Calculations on a substitutional Cr impurity at the Ga site in wurtzite GaN with DFT (r2SCAN) yield a Bader charge of the Cr atom in charge state +3 of 1.90 e, a Bader charge of the Cr atom in charge state +2 of 1.83 e, a Bader charge of the Cr atom in charge state +1 of 1.75 e and a Bader charge of the Cr atom in charge state 0 of 1.60 e.
With DFT (r2SCAN), we obtain for Cr on Ga's site in zinc-blende GaP (F-43m) a Bader charge of the Cr atom in charge state +1 of 1.13 e, a Bader charge of the Cr atom in charge state 0 of 1.10 e, a Bader charge of the Cr atom in charge state -1 of 1.00 e and a Bader charge of the Cr atom in charge state -2 of 0.84 e.
Calculations on a substitutional Cr impurity at the Te site in α-TeO$_{2}$ (P4$_{1}$2$_{1}$2, no. 92) with DFT (r2SCAN) yield a Bader charge of the Cr atom in charge state +2 of 2.20 e, a Bader charge of the Cr atom in charge state +1 of 2.12 e, a Bader charge of the Cr atom in charge state 0 of 2.01 e, a Bader charge of the Cr atom in charge state -1 of 1.84 e and a Bader charge of the Cr atom in charge state -2 of 1.47 e.
Calculations on Cr in an interstitial position in hexagonal CdS with r2SCAN+rVV10 yield a Bader charge of the Cr atom in charge state +3 of 1.43 e, a Bader charge of the Cr atom in charge state +2 of 1.23 e and a Bader charge of the Cr atom in charge state +1 of 0.83 e.
With DFT (r2SCAN), we obtain for Cr in an interstitial position in diamond (C) (remark: this charge state isn't settled) a Bader charge of the Cr atom in charge state -2 of 1.06 e.
With DFT (r2SCAN), we obtain for Cr in an interstitial position in bixbyite Sc$_{2}$O$_{3}$ a Bader charge of the Cr atom in charge state +5 of 2.08 e, a Bader charge of the Cr atom in charge state +4 of 1.94 e, a Bader charge of the Cr atom in charge state +3 of 1.70 e, a Bader charge of the Cr atom in charge state +2 of 1.38 e, a Bader charge of the Cr atom in charge state +1 of 1.07 e and a Bader charge of the Cr atom in charge state 0 of 0.74 e.
With DFT (r2SCAN), we obtain for Cr on Si's site in diamond cubic Si (Fd-3m) (remark: may be far off, from a poor partition) a Bader charge of the Cr atom in charge state 0 of 0.63 e and a Bader charge of the Cr atom in charge state -1 of 0.62 e.
Calculations on a substitutional Cr impurity at the Al site in GaAl$_{7}$N$_{8}$ (Cm, no. 8) (alloy with ordered site occupancy, 4b crystallographic site with 4 adjacent nitrogen atoms, 1.89 Å away on average) with DFT (r2SCAN) yield a Bader charge of the Cr atom in charge state +3 of 1.91 e, a Bader charge of the Cr atom in charge state +2 of 1.85 e, a Bader charge of the Cr atom in charge state +1 of 1.75 e, a Bader charge of the Cr atom in charge state 0 of 1.59 e, a Bader charge of the Cr atom in charge state -1 of 1.28 e and a Bader charge of the Cr atom in charge state -2 of 0.87 e.
Calculations on a substitutional Cr impurity at the Zn site in ZnInGaO$_{4}$ (R3m, no. 160) with DFT (r2SCAN) yield a Bader charge of the Cr atom in charge state +4 of 2.23 e, a Bader charge of the Cr atom in charge state +3 of 2.14 e, a Bader charge of the Cr atom in charge state +2 of 2.02 e and a Bader charge of the Cr atom in charge state +1 of 1.83 e.
Calculations on a substitutional Cr impurity at the Ge site in alpha-quartz GeO$_{2}$ with DFT (r2SCAN) yield a Bader charge of the Cr atom in charge state +2 of 2.28 e, a Bader charge of the Cr atom in charge state +1 of 2.18 e, a Bader charge of the Cr atom in charge state 0 of 2.07 e and a Bader charge of the Cr atom in charge state -1 of 1.87 e.
With DFT (r2SCAN), we obtain for interstitial Cr in HfO2 (Pca21) (remark: this charge state isn't settled) a Bader charge of the Cr atom in charge state +6 of 2.20 e.
Calculations on substitutional Cr on the W site with an adjacent H adatom in freestanding single-layer 2H-WSe$_{2}$ with hybrid DFT (HSE06) (remark: the same atoms are lower as another defect; such sites, shapes and spins missed their lab check) yield a q$_{Bader}$(Cr), charge state 0 of 1.05 e, a distance from H to the nearest Se atom, charge state q = 0 of 1.49 angstrom, a perpendicular height of the H atom above the sheet's outermost atomic plane for q = 0 of 1.14 angstrom, a q$_{Bader}$(H), charge state 0 of -0.08 e, a distance from Cr to the nearest Se atom, charge state q = -1 of 2.40 angstrom and a q$_{Bader}$(Cr), charge state -1 of 1.08 e.
With DFT (r2SCAN), we obtain for Cr on Ge's site in GeSi3 (P-4m2) (an ordered alloy) (remark: may be far off, from a poor partition) a Bader charge of the Cr atom in charge state 0 of 0.63 e and a Bader charge of the Cr atom in charge state -1 of 0.64 e.
With r2SCAN+rVV10, we obtain for Cr in an interstitial position in hexagonal BN a Bader charge of the Cr atom in charge state +2 of 1.35 e, a Bader charge of the Cr atom in charge state +1 of 0.98 e, a Bader charge of the Cr atom in charge state 0 of 0.75 e and a Bader charge of the Cr atom in charge state -1 of 0.71 e.
Calculations on Cr in an interstitial position in cubic InP (F-43m, no. 216) with r2SCAN+rVV10 yield a Bader charge of the Cr atom in charge state +2 of 0.93 e and a Bader charge of the Cr atom in charge state +1 of 0.78 e.
With DFT (r2SCAN), we obtain for a substitutional Cr impurity at the Ti site in tetragonal BaTiO$_{3}$ (P4mm, no. 99) (remark: the perfect host is probably unstable at 0 K) a Bader charge of the Cr atom in charge state +2 of 2.24 e, a Bader charge of the Cr atom in charge state +1 of 2.15 e, a Bader charge of the Cr atom in charge state 0 of 2.03 e and a Bader charge of the Cr atom in charge state -1 of 1.86 e.
Calculations on Cr in an interstitial position in sphalerite ZnTe with r2SCAN+rVV10 (remark: the guest may have taken a host atom's site) yield a Bader charge of the Cr atom in charge state 0 of 0.79 e.
Calculations on a substitutional Cr impurity at the Hf site in HfZrO$_{4}$ (Cmmm, no. 65) with DFT (r2SCAN) yield a Bader charge of the Cr atom in charge state +2 of 2.30 e, a Bader charge of the Cr atom in charge state +1 of 2.21 e, a Bader charge of the Cr atom in charge state 0 of 2.11 e, a Bader charge of the Cr atom in charge state -1 of 1.91 e, a Bader charge of the Cr atom in charge state -2 of 1.58 e and a Bader charge of the Cr atom in charge state -3 of 1.45 e.
Calculations on a top Cr atom (originally bonded to 5 O) carrying 3 acac (the surface has 3 H on its O atoms) on adsorbate-free Cr$_{2}$O$_{3}$(01-12) (simulation cell with a 1.32 nm² cross-section parallel to the surface) with r2SCAN+rVV10 (remark: a state may be metastable; crowded by its periodic images) yield a Bader atomic charge of Cr of 1.91 e, a combined Bader charge of the ligands of -1.91 e, a Cr atom outward displacement of 2.52 angstrom, a shortest chromium–surface bond length of 2.02 angstrom and a number of bonds anchoring the chromium atom to the surface that remain of 1.
With DFT (r2SCAN), we obtain for a substitutional Cr impurity at the Mg site in periclase (MgO) a Bader charge of the Cr atom in charge state +3 of 2.18 e, a Bader charge of the Cr atom in charge state +2 of 2.05 e, a Bader charge of the Cr atom in charge state +1 of 1.80 e and a Bader charge of the Cr atom in charge state 0 of 1.40 e.